4H-carborundum (P63mc, hexagonal), complex formed by B incorporated on the Si sublattice and Ga incorporated on the Si sublattice, 4H polytype, charge 0, on the Si site with 4 C at 1.89 to 1.90 Å / DFT-r2SCAN (remark: such values missed their lab check) / C 1s EB(defective) − EB(pristine) in the initial-state picture for an atom 1.2 Å from the defect centre: 0.64 eV / C 1s EB(defective) − EB(pristine) in the initial-state picture for an atom 2.3 Å from the defect centre: 0.05 eV / initial-state chemical shift of the carbon 1s binding energy, referenced to the perfect host, for the atom with the 3rd highest value among 3 distinct kinds located 2.4 Å from the centre of the defect: -0.31 eV / initial-state C 1s core-level shift (ΔBE) from pristine bulk for one atom in the shell 2.4 Å from the defect center, ranked 2nd of the shell's 3 site classes by decreasing value: -0.20 eV / initial-state C 1s core-level binding-energy shift relative to the perfect crystal (single atom 2.4 Å from the defect center, highest value among 3 inequivalent sites at that distance): 0.15 eV / ΔEB(Si 2p) relative to the perfect crystal (initial state, mean of 2 atoms 2.6 Å from the defect centre): -0.15 eV
V_O filled by one H in amorphous In-Sc-O, In:Sc = 5:1, Fermi level at the conduction band minimum, against ½O2 and ½H2 / DFT-r2SCAN (remark: a learned potential made the glass; not checked against measurements) / std. dev. of formation energy over sites, q = +1: 0.24 eV
beta-trisilicon tetranitride, C interstitial defect, charge -2, no free-carrier scattering, 1e20 defects/cm³ / r2SCAN + T-matrix and Boltzmann transport (remark: this method missed its lab check on dopants that give free carriers; the defect's scattering is probably a little low; this method makes the pure crystal's conductivity far too high) / average inverse phonon lifetime due to defects at 2 THz: 2.6 ns⁻¹ / average inverse phonon lifetime due to defects at 3 THz: 33 ns⁻¹ / average inverse phonon lifetime due to defects at 4 THz: 65 ns⁻¹ / average inverse phonon lifetime due to defects at 6 THz: 110 ns⁻¹ / average inverse phonon lifetime due to defects at 8 THz: 130 ns⁻¹ / average inverse phonon lifetime due to defects at 12 THz: 140 ns⁻¹
vacuum-separated ZrO2 (001) slab containing 6 cation planes and constructed from the antipolar orthorhombic structure (space group Pbca), indexed on a 10.1 × 5.3 × 5.1 Å cell, with 2 × (O replaced by 2 F) on each face per 53 Å² cell / LDA on r2SCAN+rVV10 geometries (remark: not checked against measurements) / E_surf (mean of both faces, relative to the crystal and free HF and H2O at 0 K): 0.07 J m⁻² / energy measured from bulk monoclinic (P21/c) and reservoirs of free HF and H2O at 0 K: 47.0 meV per cation / ΔE_bulk of the parent phase relative to the m-phase (P21/c): 26.4 meV per cation / absolute electrostatic potential energy difference between the vacuum regions on either side of the slab: 0.00 eV